Computed values

1. calcium tin selenide (CaSn₃Se₄) (No. 6): r2SCAN+rVV10 hole effective mass along b 0.12 m_0, hole eff. mass (4° from bc-plane normal) 0.15 m_0, m* of holes at 4° from the c-axis 0.50 m_0